Computed values

With r²SCAN, we obtain for intermetallic SrZn₂In₅ (#71) a theoretical band gap of 0.00 eV.
Calculations on TaAgAu (P4/nmm) with r²SCAN yield a wavelength (dip in reflectance) of 560 nm and a reflectance (dip in reflectance) of 59 %.